First-principles data

- ScV2Ni9 (P4/mmm, No. 123): DFT-r2SCAN largest magnetic moment from the spin density integrated over an atomic sphere 0.73 μB
- La4RuCu (C2/c): DFT-r2SCAN density of states at the Fermi level 1.05 per eV per atom
- Ti5TaC6 (C2/m, No. 12): DFT-r2SCAN colour parameter L* 73, a* value 1, b* coordinate in CIELAB colour space -1, CIELAB chroma C* 1
- MgScInI6 (P312): r²SCAN+rVV10 electron DOS effective mass 4.7 m0, effective density of states at the conduction band edge at 300 K 2.6e+20 per cm³, ΔE to next CB 0.05 eV, mh 0.64 m0, hole DOS mass mdh 0.63 m0, hole effective density of states (Nv) at 300 K 1.3e+19 per cm³